amorphous In-Ga oxide (In:Ga = 3:1), In atom (bonded to 6 O; 2.83 Å from the defect) at an O vacancy holding two H (charge +2; as one H on metal and a hydroxyl; the missing O was bonded to 4 In; nearest metals In at 2.2 Å, In at 2.2 Å, In at 2.2 Å, In at 2.7 Å and In at 3.8 Å)
functional: LAK on r²SCAN geometries
remark: such values missed their lab check, which had only other elements; a learned potential made the glass
indium-115 quadrupolar coupling C_Q: 254 MHz

amorphous In-Zn oxide (In:Zn = 5:1), In atom (bonded to 5 O; 2.81 Å from the defect) at interstitial H (charge -1; as H on metal; nearest metals In at 1.9 Å, In at 2.0 Å, In at 2.8 Å, Zn at 3.0 Å and In at 3.2 Å)
functional: HSE06 on r²SCAN geometries
remark: such values missed their lab check, which had only other elements; a learned potential made the glass; usually not the lowest form at this charge; includes a lasting rearrangement of the glass
indium-115 quadrupolar coupling C_Q: -141 MHz

amorphous ternary oxide containing indium and gallium in a mole ratio of 1 to 2, In atom (bonded to 5 O; 3.57 Å from the defect) at an O vacancy holding two H (charge +2; as one H on metal and a hydroxyl; the missing O was bonded to 2 Ga; nearest metals Ga at 1.8 Å, Ga at 2.0 Å, Ga at 2.7 Å, In at 3.3 Å and In at 3.5 Å)
functional: r2SCAN meta-GGA
remark: such values missed their lab check, which had only other elements; a learned potential made the glass
indium-115 quadrupolar coupling C_Q: -244 MHz
asymmetry parameter η of the electric field gradient tensor: 0.81

amorphous ternary oxide containing indium and gallium in a mole ratio of 2 to 1, In atom (bonded to 4 O; 3.43 Å from the defect) at an O vacancy holding one H (charge -1; as H on metal; the missing O was bonded to 4 In; nearest metals In at 2.0 Å, In at 2.2 Å, In at 2.4 Å, In at 2.6 Å and Ga at 3.4 Å)
functional: LAK on r²SCAN geometries
remark: such values missed their lab check, which had only other elements; a learned potential made the glass; it may ionize in a larger cell; metals trap two of the electrons, and in HSE06 such forms are almost never as stable as charge +1; includes a lasting rearrangement of the glass
indium-115 quadrupolar coupling C_Q: -121 MHz

amorphous InGaZnO_x (In/Ga/Zn molar ratio 3/2/1), In atom (bonded to 5 O; to 6 O without the defect; 2.57 Å from the defect) at an O vacancy holding one H (charge +1; as H on metal; the missing O was bonded to 2 In and 2 Ga; nearest metals Ga at 1.8 Å, Ga at 2.1 Å, In at 2.5 Å, In at 2.6 Å and In at 3.6 Å)
functional: LAK on r²SCAN geometries
remark: such values missed their lab check, which had only other elements; a learned potential made the glass
indium-115 quadrupolar coupling C_Q: 345 MHz

amorphous ternary oxide containing indium and gallium in a mole ratio of 1 to 1, In atom (bonded to 5 O; 3.81 Å from the defect) at an O vacancy (charge +2; the missing O was bonded to 3 Ga; nearest metals Ga at 2.2 Å, Ga at 2.2 Å, Ga at 2.8 Å, Ga at 2.9 Å and Ga at 3.5 Å)
functional: HSE06 on r²SCAN geometries
remark: such values missed their lab check, which had only other elements; a learned potential made the glass; the sign means little, as η is near 1
indium-115 quadrupolar coupling C_Q: 243 MHz

amorphous InGaZnO_x (In/Ga/Zn molar ratio 3/1/1), In atom (with a share of the trapped electrons; neighbours O at 2.23, 2.25, 2.28, 2.28 and 2.39 Å; nearest metal Ga at 2.65 Å; 2.62 Å from the defect) at interstitial H (charge -1; as a hydroxyl; nearest metals Ga at 2.4 Å, In at 2.5 Å, In at 2.6 Å, Ga at 2.9 Å and In at 3.1 Å)
functional: HSE06 on r²SCAN geometries
remark: such values missed their lab check, which had only other elements; a learned potential made the glass; it may ionize in a larger cell; metals trap two of the electrons, and in HSE06 such forms are almost never as stable as charge +1; includes a lasting rearrangement of the glass
indium-115 quadrupolar coupling C_Q: -240 MHz
asymmetry parameter η of the electric field gradient tensor: 0.49

amorphous ternary oxide containing indium and gallium in a mole ratio of 1 to 5, In atom (bonded to 6 O; 4.00 Å from the defect) at an O vacancy holding one H (charge -1; as H on metal; the missing O was bonded to 3 Ga; nearest metals Ga at 1.6 Å, Ga at 1.8 Å, Ga at 2.5 Å, Ga at 3.4 Å and Ga at 3.6 Å)
functional: LAK on r²SCAN geometries
remark: such values missed their lab check, which had only other elements; a learned potential made the glass; metals trap two of the electrons, and in HSE06 such forms are almost never as stable as charge +1; the sign means little, as η is near 1
indium-115 quadrupolar coupling C_Q: 209 MHz

amorphous In-Ga-Zn oxide (In:Ga:Zn = 1:3:2), In atom (bonded to 5 O at 2.02 to 2.59 Å), defect-free, quenched sample 6
functional: r²SCAN with semicore states
remark: such values missed their lab check, which had only other elements; a learned potential made the glass
indium-115 quadrupolar coupling C_Q: -263 MHz

amorphous In-Ga-Zn oxide (In:Ga:Zn = 2:3:1), In atom (neighbours O at 2.09, 2.14, 2.16, 2.21 and 2.47 Å; H at 1.96 Å; nearest metal Zn at 2.97 Å; 1.96 Å from the defect) at interstitial H (charge -1; as H on metal; nearest metals In at 2.0 Å, In at 2.0 Å, Ga at 2.6 Å, Zn at 3.2 Å and In at 3.3 Å)
functional: r2SCAN meta-GGA
remark: such values missed their lab check, which had only other elements; a learned potential made the glass; usually not the lowest form at this charge
indium-115 quadrupolar coupling C_Q: 207 MHz
asymmetry parameter η of the electric field gradient tensor: 0.43

a-InGaZnO4 cooled at a rate of 3 × 10¹² K/s, In atom (neighbours O at 2.03, 2.10, 2.10, 2.29 and 2.36 Å; nearest metal Zn at 3.08 Å; 2.25 Å from the defect) at an O vacancy (charge +2; the missing O was bonded to 1 In and 1 Ga; nearest metals In at 2.3 Å, Zn at 2.9 Å, Ga at 3.1 Å, In at 3.2 Å and In at 3.3 Å)
functional: r2SCAN meta-GGA
remark: such values missed their lab check, which had only other elements; a learned potential made the glass; includes a lasting rearrangement of the glass
indium-115 quadrupolar coupling C_Q: -345 MHz
asymmetry parameter η of the electric field gradient tensor: 0.55

amorphous ternary oxide containing indium and zinc in a mole ratio of 1 to 3, In atom (bonded to 6 O; 4.00 Å from the defect) at an O vacancy with one H 3.2 Å away (charge -1; as H on metal; the missing O was bonded to 4 Zn; the metals nearest to the vacant site are Zn at 1.5 Å, Zn at 1.6 Å, Zn at 2.0 Å, Zn at 2.7 Å and Zn at 3.2 Å)
functional: HSE06 on r²SCAN geometries
remark: such values missed their lab check, which had only other elements; a learned potential made the glass; it may ionize in a larger cell; metals trap two of the electrons, and in HSE06 such forms are almost never as stable as charge +1
indium-115 quadrupolar coupling C_Q: -163 MHz

In2O3 (amorphous), In atom (bonded to 5 O; 3.44 Å from the defect) at interstitial H (charge -1; as a hydroxyl; nearest metals In at 2.6 Å, In at 2.7 Å, In at 2.9 Å, In at 3.2 Å and In at 3.2 Å)
functional: r2SCAN meta-GGA
remark: such values missed their lab check, which had only other elements; a learned potential made the glass; metals trap two of the electrons, and in HSE06 such forms are almost never as stable as charge +1; includes a lasting rearrangement of the glass
indium-115 quadrupolar coupling C_Q: 115 MHz
asymmetry parameter η of the electric field gradient tensor: 0.81

amorphous InGaZnO_x (In/Ga/Zn molar ratio 10/1/1), In atom (bonded to 6 O at 2.04 to 2.53 Å), non-defective cell, melt-quench realization 5
functional: LAK on r²SCAN geometries
remark: such values missed their lab check, which had only other elements; a learned potential made the glass
indium-115 quadrupolar coupling C_Q: -314 MHz

amorphous InGaZnO_x (In/Ga/Zn molar ratio 5/1/6), In atom (bonded to 6 O; 3.97 Å from the defect) at an O vacancy holding one H (charge +1; as H on metal; the missing O was bonded to 2 In and 2 Zn; nearest metals In at 1.8 Å, In at 2.1 Å, Zn at 2.4 Å, Zn at 2.7 Å and Zn at 2.9 Å)
functional: r2SCAN meta-GGA
remark: such values missed their lab check, which had only other elements; a learned potential made the glass; includes a lasting rearrangement of the glass
indium-115 quadrupolar coupling C_Q: -75 MHz
asymmetry parameter η of the electric field gradient tensor: 0.66

amorphous In-Ga-Zn oxide (In:Ga:Zn = 2:1:1), In atom (with a share of the trapped electrons; neighbours O at 2.07, 2.12, 2.17, 2.22 and 2.46 Å; nearest metal In at 2.82 Å; 2.6 Å from the defect) at an O vacancy (charge 0; the missing O was bonded to 2 In, 1 Ga and 1 Zn; nearest metals Ga at 2.2 Å, Zn at 2.2 Å, In at 2.3 Å, In at 2.6 Å and In at 3.0 Å)
functional: HSE06 on r²SCAN geometries
remark: such values missed their lab check, which had only other elements; a learned potential made the glass; includes a lasting rearrangement of the glass
indium-115 quadrupolar coupling C_Q: 289 MHz
asymmetry parameter η of the electric field gradient tensor: 0.81

amorphous InGaZnO_x (In/Ga/Zn molar ratio 2/1/3), In atom (bonded to 5 O and 1 H; to 6 O without the defect; 2.09 Å from the defect) at an O vacancy holding two H (charge +2; as one H on metal and a hydroxyl; the missing O was bonded to 4 In; nearest metals In at 2.2 Å, In at 2.2 Å, In at 2.5 Å, Zn at 3.0 Å and In at 3.1 Å)
functional: HSE06 on r²SCAN geometries
remark: such values missed their lab check, which had only other elements; a learned potential made the glass; includes a lasting rearrangement of the glass
indium-115 quadrupolar coupling C_Q: -170 MHz

amorphous ternary oxide containing indium and zinc in a mole ratio of 2 to 1, In atom (bonded to 5 O; 3.52 Å from the defect) at an O vacancy (charge 0; the missing O was bonded to 3 In; nearest metals In at 1.3 Å, In at 1.7 Å, In at 3.4 Å, Zn at 3.5 Å and In at 3.5 Å)
functional: r2SCAN meta-GGA
remark: such values missed their lab check, which had only other elements; a learned potential made the glass; the structure isn't a minimum in HSE06; it may ionize in a larger cell; includes a lasting rearrangement of the glass; the sign means little, as η is near 1
indium-115 quadrupolar coupling C_Q: 128 MHz
asymmetry parameter η of the electric field gradient tensor: 0.98

amorphous InGaZnO_x (In/Ga/Zn molar ratio 1/2/1), In atom (bonded to 5 O; 3.71 Å from the defect) at an O vacancy holding one H (charge +1; as H on metal; the missing O was bonded to 2 In and 1 Ga; nearest metals Ga at 1.9 Å, In at 2.3 Å, In at 2.3 Å, Zn at 3.0 Å and In at 3.7 Å)
functional: HSE06 on r²SCAN geometries
remark: such values missed their lab check, which had only other elements; a learned potential made the glass
indium-115 quadrupolar coupling C_Q: -188 MHz

amorphous InGaZnO_x (In/Ga/Zn molar ratio 5/1/3), In atom (bonded to 5 O; 2.79 Å from the defect) at interstitial H (charge +1; as a hydroxyl; nearest metals Zn at 2.6 Å, In at 2.6 Å, In at 2.7 Å, In at 2.7 Å and In at 2.8 Å)
functional: HSE06 on r²SCAN geometries
remark: such values missed their lab check, which had only other elements; a learned potential made the glass
indium-115 quadrupolar coupling C_Q: -193 MHz

amorphous InGaZnO_x (In/Ga/Zn molar ratio 4/2/3), In atom (bonded to 5 O; 3.05 Å from the defect) at an O vacancy holding one H (charge -1; as H on metal; the missing O was bonded to 1 In, 1 Ga and 2 Zn; nearest metals Zn at 1.6 Å, Ga at 1.7 Å, Zn at 2.0 Å, In at 2.6 Å and Zn at 3.2 Å)
functional: r2SCAN meta-GGA
remark: such values missed their lab check, which had only other elements; a learned potential made the glass; it may ionize in a larger cell; metals trap two of the electrons, and in HSE06 such forms are almost never as stable as charge +1
indium-115 quadrupolar coupling C_Q: 202 MHz
asymmetry parameter η of the electric field gradient tensor: 0.40

amorphous InGaZnO_x (In/Ga/Zn molar ratio 1/4/1), In atom (bonded to 6 O; 3.96 Å from the defect) at interstitial H (charge +1; as a hydroxyl; nearest metals Ga at 2.4 Å, In at 2.7 Å, Ga at 3.0 Å, Zn at 3.1 Å and Ga at 3.4 Å)
functional: LAK on r²SCAN geometries
remark: such values missed their lab check, which had only other elements; a learned potential made the glass; the sign means little, as η is near 1
indium-115 quadrupolar coupling C_Q: 135 MHz

amorphous In-Zn oxide (In:Zn = 1:5), In atom (bonded to 4 O; to 5 O without the defect; 2.63 Å from the defect) at interstitial H (charge -1; as H on metal; nearest metals Zn at 1.7 Å, Zn at 1.7 Å, Zn at 2.6 Å, In at 2.6 Å and In at 3.3 Å)
functional: HSE06 on r²SCAN geometries
remark: such values missed their lab check, which had only other elements; a learned potential made the glass; usually not the lowest form at this charge; the sign means little, as η is near 1
indium-115 quadrupolar coupling C_Q: 154 MHz

amorphous InGaZnO_x (In/Ga/Zn molar ratio 2/1/2), In atom (bonded to 5 O; to 4 O without the defect; 2.72 Å from the defect) at interstitial H (charge +1; as a hydroxyl; nearest metals Zn at 2.5 Å, Ga at 2.5 Å, Zn at 2.5 Å, In at 2.7 Å and In at 2.7 Å)
functional: LAK on r²SCAN geometries
remark: such values missed their lab check, which had only other elements; a learned potential made the glass; includes a lasting rearrangement of the glass
indium-115 quadrupolar coupling C_Q: 230 MHz

amorphous InGaZnO_x (In/Ga/Zn molar ratio 1/3/6), In atom (bonded to 5 O and 1 H; to 6 O without the defect; 2.10 Å from the defect) at an O vacancy holding two H (charge 0; as two H on metals; the missing O was bonded to 3 In and 1 Zn; nearest metals Zn at 2.3 Å, In at 2.3 Å, In at 2.4 Å, In at 2.5 Å and In at 3.0 Å)
functional: r2SCAN meta-GGA
remark: such values missed their lab check, which had only other elements; a learned potential made the glass
indium-115 quadrupolar coupling C_Q: -137 MHz
asymmetry parameter η of the electric field gradient tensor: 0.58